## O dangling bond (backed by one Si) with Cl in place of the O near the interface of SiO2 on Si(001) (model 2), 3.8 Å from interface 2 on the amorphous SiO2 side
HISS results
remark: one site in one model; its depth differs with its charge; not checked against measurements
passivation reaction energy (negative if exothermic) exchanging atoms with Cl2 molecules and O2 molecules (Fermi level at mid-gap of Si): -0.21 eV